| compound | case | theory | remark | result |
|---|---|---|---|---|
| Ru in place of one Al atom 2.1 Å below the Al/Co-terminated CoAl(110) surface | - | BEEF-vdW on rescaled rev-vdW-DF2 geometries | the same calculation in rev-vdW-DF2 missed its lab check on pure metals; magnetic, but relaxed without spin | substitution energy E_sub (Ru on the Al site, elemental solid reference states) 2.23 eV |
| Si on Ta's site in amorphous Cu50Ta50 | mean over sites | DFT (r2SCAN) | not checked against measurements; a learned potential made the glass; only 2 sites gave a value | substitutional formation energy referenced to bulk Si and bulk Ta -0.58 eV |
| As in place of one Si atom in the top plane of the Si-terminated tetragonal MoSi2(112) surface | - | RPBE on rescaled rev-vdW-DF2 geometries | the same calculation in rev-vdW-DF2 missed its lab check on pure metals | substitutional incorporation energy (As source: gaseous AsH3 minus 3/2 H2, Si sink: crystalline Si) -0.91 eV; ΔE_seg (this site minus the equivalent site at 4.4 Å depth) -1.24 eV |
| Si-terminated C54-TiSi2(111) with one Ti atom 4.7 Å below the surface replaced by Ag | a < b < c setting | r²SCAN+rVV10 on rescaled rev-vdW-DF2 geometries | the same calculation in rev-vdW-DF2 missed its lab check on pure metals; the clean surface is partly reconstructed | substitution energy E_sub (Ag on the Ti site, elemental solid reference states) 3.74 eV |
| As in place of one Ir atom 0.7 Å below the stepped Ir(211) surface | As relaxes off the site | RPBE on rescaled rev-vdW-DF2 geometries | the same calculation in rev-vdW-DF2 missed its lab check on pure metals; metastable, as the impurity lies lower away from the site | substitutional incorporation energy (As source: gaseous AsH3 minus 3/2 H2, Ir sink: crystalline Ir) -0.67 eV; ΔE_seg (this site minus the equivalent site at 4.6 Å depth) -1.89 eV |
| substitutional I at a site 3.7 Å below the Cu(110) surface | - | RPBE on rescaled rev-vdW-DF2 geometries | the same calculation in rev-vdW-DF2 missed its lab check on pure metals | E_sub (I from HI(g) − ½H2(g), Cu to Cu(s)) 2.81 eV |
| substitutional molybdenum impurity on a host site 3.9 Å below the stepped (10-15) face of ruthenium | - | RPBE on rescaled rev-vdW-DF2 geometries | the same calculation in rev-vdW-DF2 missed its lab check on pure metals | substitution energy E_sub (Mo on the Ru site, elemental solid reference states) -0.34 eV |
| N in place of one Ir atom 0.3 Å below the Al/Ir-terminated IrAl(110) surface | N relaxes off the site | RPBE on rescaled rev-vdW-DF2 geometries | the same calculation in rev-vdW-DF2 missed its lab check on pure metals | substitutional incorporation energy (N source: gaseous NH3 minus 3/2 H2, Ir sink: crystalline Ir) 3.31 eV; ΔE_seg (this site minus the equivalent site at 4.4 Å depth) -0.83 eV |
| Ir on Ta's site in amorphous Ta75Si25 | mean over sites | PBEsol on r²SCAN geometries | not checked against measurements; a learned potential made the glass | substitutional formation energy referenced to bulk Ir and bulk Ta -1.13 eV |
| substitutional Si at a site 1.8 Å below the Rh(100) surface | - | r²SCAN+rVV10 on rescaled rev-vdW-DF2 geometries | the same calculation in rev-vdW-DF2 missed its lab check on pure metals | substitution energy E_sub (Si on the Rh site, elemental solid reference states) -1.56 eV; ΔE_seg (this site minus the equivalent site at 3.7 Å depth) -0.37 eV |
| hafnium substituting for a single rhodium atom 0.5 Å beneath the silicon-terminated (011) surface of RhSi in the MnP structure | unit cell with b < a < c | rev-vdW-DF2 | this method missed its lab check on pure metals | substitution energy E_sub (Hf on the Rh site, elemental solid reference states) 1.16 eV; ΔE_seg (this site minus the equivalent site at 3.3 Å depth) 0.07 eV |
| N_Ni defect 4.0 Å beneath the Ni/Si-terminated (111) surface of NiSi | lattice constants ordered b < a < c, nitrogen displaced from the site upon relaxation | r²SCAN+rVV10 on rescaled rev-vdW-DF2 geometries | the same calculation in rev-vdW-DF2 missed its lab check on pure metals | formation energy of substitutional N on the Ni site relative to NH3(g) − 3/2 H2(g) and ferromagnetic Ni(s) 2.46 eV |